Computed values

NaLiSrSiO4 in I-4
functional: HSE06
electron effective mass: 0.45 m_0

rhombohedral Li₂MgZnN₂ in R3m, no. 160
functional: r2SCAN
electron effective mass: 0.22 m_0

tetragonal KGaGeSe₄ in I4̄, no. 82
functional: HSE06
electron effective mass: 0.39 m_0

orthorhombic MgCdZn₃Te₅ in Imm2, no. 44
functional: rSCAN
electron effective mass: 0.12 m_0

RbBaSrO6Br in R3m
functional: r2SCAN
electron effective mass: 0.71 m_0

Rb2NaAlH6 in Fm-3m
functional: PBEsol
electron effective mass: 0.38 m_0

monoclinic NaAuPbTe₂ in P2/c, no. 13
functional: N12
electron effective mass: 0.30 m_0

TlGeI3 in R-3
functional: HSE06
remark: doubtful
electron effective mass: 0.73 m_0